Computed values

1. hydroxylated (101) surface of α-cristobalite SiO2, 4.9 OH nm⁻², all single silanols, reaction O-SiHMe2* + O3 → O-SiHMe(OOOMe)* (oxidant's insertion; following O-H* + SiH2Me2 → O-SiHMe2* + H2; the grafted Si is bonded to one O of the surface), 1.63 nm² cell: transition-state theory on ωB97M-V//r²SCAN+rVV10 (remark: not checked against measurements; a lower path may exist; a spin crossing wasn't calculated; one determinant describes ozone poorly; other bonds change too) log10 of the reaction rate per free site in s⁻¹ from the gas at 1 Torr and 100 °C -11.4, log10 of the reaction rate per free site in s⁻¹ from the gas at 1 Torr and 200 °C -8.6, log10 of the reaction rate per free site in s⁻¹ from the gas at 1 Torr and 300 °C -6.7, log10 of the reaction rate per free site in s⁻¹ from the gas at 1 Torr and 400 °C -5.4, log10 k (s⁻¹) for barrier crossing from the adsorbed state, 100 °C -5.2, log10 k (s⁻¹) for barrier crossing from the adsorbed state, 200 °C -1.7
2. Ge(100)-(2×1), with one F on each dimer atom, etch step (*Ge)2(*GeF)GeF + NH3(g) → (*Ge)2(*GeF)Ge(NH2) + HF(g) (NH3 replacing F), 1.28 nm² cell: transition-state theory on rev-vdW-DF2//r²SCAN+rVV10 (remark: r2SCAN+rVV10 missed its lab check on barriers; a lower path may exist; the products lie above the transition state) log10 of the reaction rate per free site in s⁻¹ from the gas phase at 1 Torr and 600 °C 4.4, log₁₀ of the surface reaction rate constant k (s⁻¹) from the adsorbed state at 25 °C 6.1, log₁₀ of the surface reaction rate constant k (s⁻¹) from the adsorbed state at 250 °C 8.7, log₁₀ of the surface reaction rate constant k (s⁻¹) from the adsorbed state at 600 °C 10.1
3. dimerized Si(100)-(2×1) with one terminal Si-H bond per dimer atom, etch step (*Si)2(*SiH)Si• + SF4(g) → (*Si)2(*SiH)SiF + SF3(g) (the dangling bond taking F from SF4), 1.18 nm² cell: transition-state theory on RPBE//r²SCAN+rVV10 (remark: r2SCAN+rVV10 missed its lab check on barriers; semilocal DFT tends to lower or remove radicals' barriers) log10 of the reaction rate per free site in s⁻¹ from the gas phase at 1 Torr and 25 °C -6.5, log10 of the reaction rate per free site in s⁻¹ from the gas phase at 1 Torr and 250 °C -3.0, log10 of the reaction rate per free site in s⁻¹ from the gas phase at 1 Torr and 600 °C -0.8
4. amorphous Si3N4 surface with 4.3 F/nm² and 4.3 NH/nm², etch step (*N)2(*NH)SiF + COF2(g) → (*N)2SiF2 + *NH(COF) (COF2 breaking the Si-N back bond (to *NH)), at the Si that starts bonded to F at 1.59, N at 1.69, N at 1.80 and N at 1.84 Å, whose 1.69 Å bond breaks, 1.16 nm² cell: transition-state theory on RPBE//r²SCAN+rVV10 (remark: r2SCAN+rVV10 missed its lab check on barriers; its edge-sharing tetrahedra may be unusually reactive; one patch of a glass that a learned potential made; one site of one small amorphous model; the path runs on past a lower adduct; the surface is metastable, as it has a lower form) log10 of the reaction rate per free site in s⁻¹ from the gas phase at 1 Torr and 25 °C -39.6, log10 of the reaction rate per free site in s⁻¹ from the gas phase at 1 Torr and 250 °C -22.4, log10 of the reaction rate per free site in s⁻¹ from the gas phase at 1 Torr and 600 °C -13.2